Simulation summary

formula & system & method & remark & net W growth per cycle (100 °C) [atoms/nm²] & net W growth per cycle (200 °C) [atoms/nm²] & net W growth per cycle (300 °C) [atoms/nm²] \\
\hline
W thermal ALD on W(110) with WBr₅ as the precursor and CH₃CH(CH₃)OH as the co-reactant & doses: 10 Pa for 2 s then 100 Pa for 10 s, with 5 s purges & a mean-field microkinetic model on RPBE//rev-vdW-DF2 (worse than guessing on published processes) & this model missed its lab check; no growth of W; that may be false, as this functional puts deposition too far uphill & 0.00 & 0.00 & -0.020 \\